First-principles data

* Ca<sub>3</sub>MgTcO<sub>6</sub> [R-3c]: DFT (r2SCAN) density ρ 4.19 g/cc, E<sub>hull</sub> (compound itself excluded from the hull) 55 meV atom⁻¹, cohesion energy 5.60 eV atom⁻¹
* Co2RhSi [F-43m]: DFT (r2SCAN) density ρ 8.81 g/cc, E<sub>hull</sub> (compound itself excluded from the hull) 121 meV atom⁻¹, cohesion energy 5.21 eV atom⁻¹, DOS(E<sub>F</sub>) 0.70 per eV per atom
* Na3AcBi2Se6 [C2/m], light: 520, lifetime: 1, gap: HSE06, bands: semilocal: a photovoltaic cell's simulation (drift-diffusion, with HSE06's gap and AMSET on r²SCAN's bands) PCE under a 520 nm laser 49.2 %, open-circuit voltage under 520 nm laser illumination 1.45 V, short-circuit current density J<sub>sc</sub> normalized to laser irradiance at 520 nm 405 mA/W, PV cell fill factor under monochromatic laser light at 520 nm 84 %
* SnGeS<sub>3</sub> [Pnma]: rev-vdW-DF2 E<sub>form</sub> -0.39 eV atom⁻¹
* MgRu [P6<sub>3</sub>/mmc]: DFT (r2SCAN) (remark: the magnetic order is undecided) largest atomic magnetic moment 0.32 μ_B, magnetization 0.00 T, modulus of the electron spin polarization P(E<sub>F</sub>) 0.00 %, energy by which FM order is favored over the best competing order -4 meV per magnetic atom
* CaFeO2 [I41/amd]: PBEsol+DMFT at 600 K, paramagnetic maximum instantaneous local moment along a single axis (DMFT) 3.87 μ_B, largest PM-state long-lived site magnetic moment along one axis calculated with DMFT 3.85 μ_B, paramagnetic bandgap E<sub>g</sub> calculated with DMFT 2.9 eV
* LiTiVC<sub>14</sub>S<sub>4</sub> [P1]: DFT (r2SCAN) shear elastic modulus 63 GPa, Young's modulus of elasticity 153 GPa
* AgAlO<sub>2</sub> [Pna2<sub>1</sub>]: DFT (r2SCAN) E<sub>form</sub> -2.11 eV atom⁻¹